{"formula": "melt-quenched amorphous InGaZnO₄ (quench rate 270 K/ps)", "case": "O atom (bonded to 1 In, 1 Ga and 2 Zn; 3.72 Å from the defect) at interstitial H (charge +1; as a hydroxyl; nearest metals Zn at 2.4 Å, Zn at 2.5 Å, Zn at 2.6 Å, Ga at 2.6 Å and In at 2.6 Å)", "xc": "r2SCAN", "remark": "not checked against measurements; a learned potential made the glass; without the cell's charged background, about 0.2 eV higher per unit of positive charge; with the core hole its sign may differ", "O 1s binding energy shift without final-state effects, relative to the O average in the defect-free film [eV]": 0.47, "initial-state O 1s core-level binding energy shift relative to the same atom in the defect-free structure [eV]": -0.10}